## alpha-lithium aluminium oxide, -1.5% uniaxial strain parallel to [0001]
rigid-ion Morse (force field) results
strain energy: 1.425 meV/atom
uniaxial stress (tension positive): -3.855 GPa

## h-boron nitride (P63/mmc), +2% [11-20] uniaxial strain, lateral dimensions fixed
GFN1-xTB (tight binding) results
strain energy: 9.293 meV/atom
uniaxial stress (tension positive): 15.90 GPa

## ordered CdS0.5Te0.5 (P3m1), -0.5% uniaxial strain parallel to [11-20]
Stillinger-Weber (force field) results
strain energy: 0.155 meV/atom
uniaxial stress (tension positive): -0.340 GPa

## kesterite-type copper zinc tin sulphide, -3% [001] uniaxial strain, lateral dimensions fixed
PBEsol results
strain energy: 6.150 meV/atom
uniaxial stress (tension positive): -3.271 GPa

## ZnTe (F-43m), -1.5% biaxial strain in the (001) plane, other dimensions held
LAK results
strain energy: 4.017 meV/atom
mean biaxial stress (tension positive): -1.579 GPa

## ordered Zr0.5Ti0.5Se2 (P2/m), under biaxial strain of +3% in the (100) plane
LDA results
strain energy: 16.28 meV/atom
mean biaxial stress (tension positive): 3.836 GPa

## Ag2TaNbO6 (R3), -2% biaxial strain in the (11-20) plane
PET-OMAD-S+D3(BJ) (machine-learned potential) results
strain energy: 7.440 meV/atom
mean biaxial stress (tension positive): -5.104 GPa

## Au1 Cu1 Sn2 (R3), under biaxial strain of -1% in the (0001) plane
PET-OMAD-S (machine-learned potential) results
strain energy: 1.752 meV/atom
mean biaxial stress (tension positive): -1.394 GPa

## PtPd3CuAl3 (P4mm), -1.2% biaxial strain in the (100) plane
SevenNet-0 (machine-learned potential) results
strain energy: 0.636 meV/atom
mean biaxial stress (tension positive): -0.615 GPa

## Hf4ZrNbN6 (P3m1), +3% biaxial strain in the (0001) plane
PET-OMat-S (machine-learned potential) results
strain energy: 25.22 meV/atom
mean biaxial stress (tension positive): 11.50 GPa

## α-calcium pentafluoroaluminate, +3% [001]/[010] shear strain
PBE+D3(BJ) results
strain energy: 2.128 meV/atom
shearing stress: 1.691 GPa

## Ruddlesden–Popper Sr3Ti2O7, -2.4% uniaxial strain parallel to [110]
rigid-ion Morse (force field) results
strain energy: 5.300 meV/atom
uniaxial stress (tension positive): -5.487 GPa

## Sb2 Se1 Te2 (R3m), +2% uniaxial strain parallel to [11-20]
vdW-DF-cx results
strain energy: 1.924 meV/atom
uniaxial stress (tension positive): 1.040 GPa

## S1 Se1 W1, atomically thin sheet, uniaxial strain of +1.5% parallel to the shortest primitive vector
PET-OMat-S (machine-learned potential) results
strain energy: 2.438 meV/atom
2D uniaxial stress σ (positive in tension): 1.669 N/m

## Pb1 Ti3 (P63/mmc), under biaxial strain of +1.2% in the (0001) plane
SevenNet-0 (machine-learned potential) results
strain energy: 2.023 meV/atom
mean biaxial stress (tension positive): 1.393 GPa

## β-FeB (Pnma), -0.75% biaxial strain in the (001) plane
PET-OMat-S (machine-learned potential) results
strain energy: 1.256 meV/atom
mean biaxial stress (tension positive): -3.401 GPa

## Pb1 Se1 Sn4 Te4 (I4/mmm), (001)-plane biaxial strain: +2%, cell clamped out of plane
MACE-MPA-0 (machine-learned potential) results
strain energy: 7.997 meV/atom
mean biaxial stress (tension positive): 1.893 GPa

## Er1 Zn5 (P6/mmm), -0.5% uniaxial strain parallel to [0001]
MACE-MPA-0 (machine-learned potential) results
strain energy: 0.185 meV/atom
uniaxial stress (tension positive): -0.712 GPa

## titanium(IV) oxide (Fd-3m), under biaxial strain of +1.5% in the (001) plane
PET-OMAD-S+D3(BJ) (machine-learned potential) results
strain energy: 1.937 meV/atom
mean biaxial stress (tension positive): 0.866 GPa

## Al3 N8 V3 (R-3m), under biaxial strain of -1.5% in the (0001) plane
PBE results
strain energy: 6.119 meV/atom
mean biaxial stress (tension positive): -6.478 GPa

## In2Ga3AlN6 (Cm), -1.2% biaxial strain in the (100) plane
MACE-MPA-0+D3(BJ) (machine-learned potential) results
strain energy: 3.039 meV/atom
mean biaxial stress (tension positive): -3.303 GPa

## ordered TiGa0.5Al0.5 (Cmmm), -0.75% uniaxial strain parallel to [010]
PET-OMat-S (machine-learned potential) results
strain energy: 0.319 meV/atom
uniaxial stress (tension positive): -0.822 GPa

## ordered ZnS0.6Te0.4 (R3m), -3% [11-20] uniaxial strain, lateral dimensions fixed
PET-MAD-S 1.6 (machine-learned potential) results
strain energy: 7.301 meV/atom
uniaxial stress (tension positive): -3.404 GPa

## zinc silicon nitride (R3m), -2.25% [11-20] uniaxial strain, lateral dimensions fixed
PBEsol results
strain energy: 5.913 meV/atom
uniaxial stress (tension positive): -8.002 GPa

## germanium monophosphide, atomically thin sheet, +1% equibiaxial in-plane strain
PET-OMAD-S (machine-learned potential) results
strain energy: 1.636 meV/atom
average in-plane stress (tensile positive): 0.879 N/m

## Al2 La1 O6 Sc1 (Imm2), under biaxial strain of +3% in the (010) plane
PET-OMat-S+D3(BJ) (machine-learned potential) results
strain energy: 19.91 meV/atom
mean biaxial stress (tension positive): 9.888 GPa

## Mo1 Pt5 (Cm), under biaxial strain of +3% in the (001) plane
MACE-MPA-0 (machine-learned potential) results
strain energy: 16.48 meV/atom
mean biaxial stress (tension positive): 4.779 GPa

## Co1 Fe7 (Immm), under biaxial strain of +0.5% in the (001) plane
MACE-MPA-0 (machine-learned potential) results
strain energy: 0.749 meV/atom
mean biaxial stress (tension positive): 2.018 GPa

## Cd1 Hg5 S6 (Pm), under biaxial strain of -1.5% in the (001) plane
PBEsol results
remark: doubtful: it includes the strain energy of another functional's geometry
strain energy: -2.497 meV/atom

## Cd2Sb2O7 (Fd-3m), +3% uniaxial strain along [001], other dimensions held
PBEsol results
remark: doubtful
strain energy: 8.925 meV/atom

## ordered Hg0.8Zn0.2Se (R3m), +2% uniaxial strain parallel to [0001]
Stillinger-Weber (force field) results
strain energy: 2.022 meV/atom
uniaxial stress (tension positive): 1.224 GPa

## As2 Ga6 P3 Sb1 (Cm), (010)-plane biaxial strain: +2%, cell clamped out of plane
GFN1-xTB (tight binding) results
strain energy: 8.533 meV/atom
mean biaxial stress (tension positive): 2.728 GPa